DFT results

| compound | system | functional | remark | result |
|---|---|---|---|---|
| amorphous HfO2 with 6.7 OH/nm² | reaction Hf(NMe2)4 → HfC8H24N4(H)* (in which the surface's O-H bond parts, with what it took from the surface in brackets; Hf(NMe2)4 = tetrakis(dimethylamido)hafnium) at a full inhibitor layer of CF3COOH (bound by CF3COOH + OH* → C2O2F3* + H2O; 4.2 per nm²), less one molecule per cell,, supercell area of 1.19 nm² | rev-vdW-DF2//r²SCAN+rVV10 | not checked against measurements; from a constrained structure, not a true saddle; one patch of a glass that a learned potential made | energy of the transition state with respect to the separated reactants -0.53 eV; ΔE‡ (from the adsorbed state) 0.18 eV; ΔETS, inhibited minus uninhibited surface, each at its best site 1.34 eV |
| pristine Ru(0001) | reaction RuCp2 → C10H9Ru* + H* (by C-H scission; RuCp2 = bis(cyclopentadienyl)ruthenium) at a full inhibitor layer of 3-hexyne (bound by hexyne → C6H9* + ½ H2; 3.2 per nm²), less one molecule per cell,, supercell area of 1.57 nm² | optB88-vdW//r²SCAN+rVV10 | not checked against measurements; an unconfirmed saddle | energy of the transition state with respect to the separated reactants 0.84 eV; ΔE‡ (from the adsorbed state) 1.50 eV; ΔETS, inhibited minus uninhibited surface, each at its best site 2.40 eV |
| methylated amorphous SiO2 (a model of SiOCH), with 2.8 Si-CH3 and 1.4 OH per nm² | reaction [C4H10O3Si]H* + RuO4 → [C4H10O3Si]RuO3(OH)* at a full inhibitor layer of butyltrihydroxysilane (bound by Si(nBu)(OH)3 → SiC4H11O3* + H*; 2.8 per nm²), less one molecule per cell,, 1.45 nm² cell | optB88-vdW//r²SCAN+rVV10 | not checked against measurements; an unconfirmed saddle; one patch of a glass that a learned potential made; the slab may have a lower form | energy of the transition state with respect to the separated reactants 0.50 eV; ΔE‡ (from the adsorbed state) 1.34 eV |
| pristine TiN(100) | reaction Ru(chd)(CO)3 → C9H7O3Ru* + H* (by C-H scission, on the surface's metal atoms; Ru(chd)(CO)3 = tricarbonyl(1,3-cyclohexadiene)ruthenium) at a full inhibitor layer of butanethiol (bound by BuSH → C4H9S* + ½ H2; 5.6 per nm²), less one molecule per cell,, supercell area of 1.78 nm² | optB88-vdW//r²SCAN+rVV10 | not checked against measurements; from a constrained structure, not a true saddle; the reference layer relaxed to a lower form | energy of the transition state with respect to the separated reactants 2.58 eV; ΔE‡ (from the adsorbed state) 3.28 eV; ΔETS, inhibited minus uninhibited surface, each at its best site 2.74 eV |
| bare W(110) | reaction HfCl4 → HfCl3* + Cl* at a full inhibitor layer of 2,2,6,6-tetramethyl-3,5-heptanedione (enol) (bound by Hthd → C11H19O2* + ½ H2; 1.3 per nm²), less one molecule per cell,, 1.48 nm² cell | rev-vdW-DF2//r²SCAN+rVV10 | not checked against measurements | energy of the transition state with respect to the separated reactants -2.68 eV; ΔE‡ (from the adsorbed state) 0.23 eV; ΔETS, inhibited minus uninhibited surface, each at its best site -0.06 eV; reaction energy from the separated reactants to the adsorbed products -2.79 eV |
| amorphous Al2O3 with 7.2 OH/nm² | reaction O-H* + MoO2Cl2 → O-MoO2Cl* + HCl at a full inhibitor layer of aniline (bound by aniline + OH* → C6H6N* + H2O; 4.5 per nm²), supercell area of 1.11 nm² | HSE06-D3(BJ)//r²SCAN+rVV10 | not checked against measurements; an unconfirmed saddle; one patch of a glass that a learned potential made; the slab has a lower form | energy of the transition state with respect to the separated reactants 1.75 eV; ΔE‡ (from the adsorbed state) 2.13 eV |
| Si(100)-2×1:H, with a single H on every dimer atom | reaction [C4H9O3P]H* + HfCl4 → [C4H9O3P]HfCl3* + HCl at a full inhibitor layer of butylphosphonic acid (bound by BuPO3H2 + H* → PC4H10O3* + H2; 5.1 per nm²), less one molecule per cell,, supercell area of 1.18 nm² | rev-vdW-DF2//r²SCAN+rVV10 | not checked against measurements; from a constrained structure, not a true saddle; the products lie above the transition state | energy of the transition state with respect to the separated reactants 0.25 eV |
| bare Mo(110) | reaction SiH2(NEt2)2 → SiH(NEt2)2* + H* (SiH2(NEt2)2 = bis(diethylamino)silane) at a full inhibitor layer of aniline (bound by aniline → C6H6N* + ½ H2; 2.6 per nm²), less one molecule per cell,, 1.54 nm² cell | r²SCAN+rVV10 | not checked against measurements | energy of the transition state with respect to the separated reactants -2.79 eV; ΔE‡ (from the adsorbed state) 0.21 eV; reaction energy from the separated reactants to the adsorbed products -3.04 eV |